crystal & symmetry & theory & result \\
\hline
Sc₃Co₆Si₂ & #229 & r2SCAN meta-GGA & Bader partial charge averaged over Sc sites 1.46 e; Bader partial charge averaged over Co sites -0.51 e; Bader partial charge averaged over Si sites -0.51 e \\
SrMgCu4 & F-43m & r2SCAN meta-GGA & Bader partial charge averaged over Sr sites 1.20 e; Bader partial charge averaged over Mg sites 1.43 e; Bader partial charge averaged over Cu sites -0.66 e \\
Rb₂Cd₂Si₂O₇ & #162 & r2SCAN meta-GGA & Bader partial charge averaged over Rb sites 0.84 e; Bader partial charge averaged over Cd sites 1.36 e; Bader partial charge averaged over Si sites 3.29 e; Bader partial charge averaged over O sites -1.57 e \\
LiSrScCl₆ & #163 & r²SCAN+rVV10 & Bader partial charge averaged over Li sites 0.91 e; Bader partial charge averaged over Sr sites 1.66 e; Bader partial charge averaged over Sc sites 2.03 e; Bader partial charge averaged over Cl sites -0.77 e \\
Sr₂MgIr₂ & #71 & r2SCAN meta-GGA & Bader partial charge averaged over Sr sites 1.28 e; Bader partial charge averaged over Mg sites 1.36 e; Bader partial charge averaged over Ir sites -1.96 e \\
Np(SO₄)₂ & #12 & r²SCAN+U & Bader partial charge averaged over Np sites 2.74 e; Bader partial charge averaged over S sites 4.08 e; Bader partial charge averaged over O sites -1.36 e \\
Ti2Ir2Sn & P4/mbm & r2SCAN meta-GGA & Bader partial charge averaged over Ti sites 1.54 e; Bader partial charge averaged over Ir sites -1.58 e; Bader partial charge averaged over Sn sites 0.08 e \\
CsKIn₂I₈ & #148 & r²SCAN+rVV10 & Bader partial charge averaged over Cs sites 0.86 e; Bader partial charge averaged over K sites 0.84 e; Bader partial charge averaged over In sites 1.15 e; Bader partial charge averaged over I sites -0.50 e \\